Calculations on a (101)-oriented tetragonal AlPd<sub>5</sub>Si surface (space group P4/mmm) (terminated by a half layer of Pd over Pd and Pd) with r2SCAN yield a vacuum work function of 4.46 eV.
With r2SCAN, we obtain for a (21-30)-oriented hexagonal Mg<sub>18</sub>Ba<sub>5</sub>Si<sub>13</sub> surface (space group P-62m) (terminated by BaMg over Si) a vacuum work function of 3.24 eV.
Calculations on a (20-1)-oriented monoclinic Ga<sub>3</sub>Pd<sub>2</sub>Ba<sub>2</sub> surface (space group C2/m) (terminated by Ba over Ga) with r2SCAN yield a vacuum work function of 2.01 eV.
Calculations on the (01-15) surface of Zr2Ru3Sb2 (space group R3m) (ending in Ru over Zr and Ru) with r2SCAN yield a vacuum work function of 3.88 eV.
With r2SCAN, we obtain for a (02-21)-oriented rhombohedral SnIn<sub>4</sub>MnS<sub>8</sub> surface (space group R3m) (terminated by S (out of 3 S) over Mn) a vacuum work function of 5.49 eV.
With r2SCAN, we obtain for a (101)-oriented tetragonal Rh<sub>2</sub>YGeSi surface (space group I4mm) (terminated by Rh over Si) a vacuum work function of 4.81 eV.
With r2SCAN, we obtain for the (001) surface of V4As3 (space group C2/m) (ending in half a plane of V over As) a vacuum work function of 3.95 eV.
With r2SCAN, we obtain for a (0001)-oriented rhombohedral MgCr<sub>3</sub>S<sub>6</sub>O<sub>24</sub> surface (space group R3) (terminated by 3 O over 3 O and 3 S) a vacuum work function of 8.96 eV.